Simulation summary

HSE06+D3(BJ) predicts that AlInS$_2$Te (Cm) (remark: doubtful: the cell and its end members may not have kept one structure) has an energy of mixing from InAlS3 and InAlTe3 in the C2/m structure of 56.17 meV/atom.